DFT results

Compound, Symmetry, Case, Method, DOS within ~0.2 eV of EF [states/eV per atom], Average Fermi velocity [10⁵ m/s], Spin polarization near the Fermi level [%], Maximum spin magnetic moment on a single atom [Bohr magnetons], E_strained − E_unstrained [meV per atom], "Average in-plane normal stress (+ tensile, − compressive) [GPa]"
FePt2Ni, "P4/mmm, No. 123", "biaxial ε∥ = +0.5%, (001) plane", DFT (PBEsol), 0.884, 3.250, -55.06, 3.175, 0.676, 1.612